Computed values

Q: What does PET-MAD-S 1.6 (machine-learned potential) give for tetragonal RuPb₂ in I4/mcm (at 6 GPa)?
A: The lowest zone-centre optic mode frequency (negative when imaginary) is 64.58 cm-1.